Calculated properties

Formula, System, Method, Remark, Result
gas-phase oxidative addition of CH₃OH to Pt(CH₂CHCH₂)₂ to form PtH(CH₂CHCH₂)₂(CH₃O), -, ωB97X-D3(BJ), "a species has a lower, rearranged form", O···H distance for the cleaved bond in the product 2.62 Å; BO_Mayer(O–H) of the broken bond in the product 0.00; new Pt–O bond length in the product 2.04 Å; Mayer bond order of the product's new platinum–oxygen bond 0.62; new Pt–H bond length in the product 1.57 Å; Mayer bond order of the product's new platinum–hydrogen bond 0.85
TS of the oxidative addition IrCl₃(g) + H₂O(g) → IrH(OH)Cl₃(g), triplet path, ωB97X-D3(BJ), -, breaking oxygen–hydrogen bond distance 1.51 Å; breaking-bond O-H MBO 0.25; forming Ir–O bond length 1.98 Å; Mayer bond order (MBO) of the Ir–O bond being formed 0.80; forming Ir–H bond length 1.59 Å; Mayer bond order (MBO) of the Ir–H bond being formed 0.71